According to rev-vdW-DF2, SiHSiH adsorbed on Ir(100) (remark: some starts fell apart, so it may be short-lived) has a nearest-neighbour Si_ads–Ir_surf distance of 2.39 Å, a d(Si–H) in the adsorbate of 1.50 Å and a d_Si–Si of the adsorbed species of 2.33 Å.
According to r2SCAN+rVV10, hydroxylated MgO(111), with 13.1 bridging OH per nm², after adsorbing 8.7 HCl per nm² (0.92 nm² cell) (remark: a rebuilt layer, which a real surface needn't reach) has a number of broken back bonds per cell of 15.
At the harmonic transition-state theory on RPBE//rev-vdW-DF2 level, the elementary step RuCl4(ads) + Al(ads) → RuCl3(ads) + AlCl(ads) on Al-terminated RuAl(100) at a precoverage of 14.9 Al nm⁻² (1.07 nm² surface supercell) (remark: an adsorbed state may be short-lived; the layer is metastable; the barrier may be too low, as DFT didn't follow the whole path; only an estimate, as no saddle converged; may be too fast, as any rise to the separated fragments isn't counted; further bonds break past the saddle) shows a log10 k_fwd (s⁻¹ per site, unit coverages) at 200 °C of 5.9, a log10 k_fwd (s⁻¹ per site, unit coverages) at 300 °C of 7.2 and a log10 k_fwd (s⁻¹ per site, unit coverages) at 400 °C of 8.0.
According to r2SCAN with semicore states, an O atom (bonded to 1 In and 3 Zn at 1.94 to 2.29 Å) in amorphous oxide with a metal composition of In:Ga:Zn = 1:3:6 (sample 7, generated by quenching, no defect introduced) (remark: such values missed their lab check; a learned potential made the glass) has a C_Q(¹⁷O) of 2.86 MHz.
According to optB88-vdW//rev-vdW-DF2, SiCl3CH3* → SiCl2CH3* + Cl* on the Mo/Si-terminated (110) surface of tetragonal MoSi2 (remark: not checked against measurements) has an energy of reaction with all species adsorbed separately of -0.31 eV.
According to DD-r2SCAN, the Mg_Al-V_O complex in α-Al2O3 (spin state with total moment 0 μB for defect charge +1 and 1 μB for defect charge 0) (remark: from an extrapolated curve; such barriers missed their lab check, and real ones can be far lower) has a classical barrier to electron trapping by the defect in charge state +1, from configuration-coordinate curves of 2.24 eV.
At the r²SCAN level, the Mg_Si-H_i complex in 4H-CSi (space group P63mc) (lowest-energy configuration for each charge state) (remark: one charge would lose its carrier to a band; not checked against measurements) shows a (0/+) defect level above the top of the valence band of -0.01 eV, a d(E_T − E_V)/dp, +1/0 level of 5 meV/GPa and a pressure coefficient of the energy separation from the (+1/0) level up to the CBM of -3 meV/GPa.
At the HSE06 ΔSCF on r2SCAN geometries level, an O atom (neighbours Ga at 1.82 Å (which has 4 O), Ga at 1.86 Å (4 O), Zn at 1.91 Å (3 O); 3.62 Å from the defect) at an O vacancy (charge 0; the missing O was bonded to 2 Ga and 1 Zn; nearest metals Ga at 0.9 Å, Ga at 2.0 Å, Zn at 2.2 Å, Zn at 2.9 Å and Ga at 3.2 Å) in amorphous oxide with a metal composition of In:Ga:Zn = 2:3:1 (remark: not checked against measurements; a learned potential made the glass; includes a lasting rearrangement of the glass) shows an O 1s core-level shift (CLS) from the mean O binding energy in the pristine film of 0.78 eV.
At the LAK on r2SCAN geometries level, a Zn atom (bonded to 4 O at 1.90 to 2.05 Å) (the lower in coupling of 2 such) in indium zinc oxide (amorphous, 1 In per 3 Zn) (sample 6, generated by quenching, no defect introduced) (remark: such values missed their lab check; a learned potential made the glass) shows a nuclear quadrupole coupling constant C_Q of ⁶⁷Zn of 17.5 MHz.
At the PBEsol level, antipolar o-ZrO2 (Pbca) with 3.12% of cation sites occupied by Sr and 6.25% by Ta (σ = 0, single SQS configuration, Zr29Ta2SrO64) (remark: not checked against measurements) shows an energy relative to the polar orthorhombic Pca2_1 phase of -11.9 meV per formula unit.
According to ωB97M-V//ωB97X-D3(BJ), the reactant complex of the gas-phase oxidative addition Rh(C2H4)(acac) + H2S → RhH(C2H4)(acac)(SH) (singlet; acac: acetylacetonate) (remark: not checked against measurements) has a ΔH_298 with respect to the isolated reactants of -121.3 kJ/mol.
According to HSE06, V_Ge near the SiO2/Si0.75Ge0.25(110) interface with Si0.75Ge0.25 coherently strained to Si (depth in Si0.75Ge0.25 = 8.7 Å relative to interface 1, first-shell neighbours 2×Ge, 2×Si) (remark: one site in one model; shallow levels aren't counted) has a stable charge state q at E_F = E_V (Si0.75Ge0.25) of 0.00 e and a q (E_F at Si0.75Ge0.25 CBM) of -2 e.
At the RPBE at r2SCAN's lattice level, the Be_Al-V_N complex in w-AlN (charge +1, Cs symmetry, atom: the defect's Be, with 3 N as neighbours) shows a highest local vibrational mode (LVM) frequency with only this atom allowed to move of 696 cm-1.
At the HSE06 level, V_O with 2 added F near the a-La2O3/a-HfO2 interface (within non-crystalline HfO2, 0.5 Å from interface no. 1) (remark: one site in one model; its depth differs with its charge; this method missed its lab check) shows an A_iso(17O) of the atom with the highest spin population, q = +1 of -64.2 MHz.
At the PBEsol level, the band of the rock of CH3 bonded to C (mixed with the twist of CH2 bonded to C and Zn; the highest in wavenumber of 4 such; one mode per cell) at the reacting site after the step ZnEt2 → ZnEt* + Et* on p(2×2)-O on Ru(0001) at a quarter monolayer in hcp hollows (1.0 nm² supercell) (remark: such values missed their lab check in r2SCAN+rVV10; the product may have lower forms) shows a band position (harmonic approximation) of 1190 cm-1.
According to HSE06, Be on Ga's site in beta-Ga2O3 (space group C2/m) (charge +1, spin 1, on the Ga site with 4 O at a mean 1.84 Å, about C1 symmetry, nucleus: Ga with 4 O at 1.81 to 1.93 Å, 3.37 Å from the atom with the most spin) (remark: a lower, rearranged state exists; the isotropic part lacks core polarization) has a ⁶⁹Ga principal hyperfine coupling constant (smallest in magnitude) of -32.1 MHz, an intermediate-magnitude principal value of the ⁶⁹Ga hyperfine tensor of -33.1 MHz and a ⁶⁹Ga principal hyperfine coupling constant (largest in magnitude) of -34.3 MHz.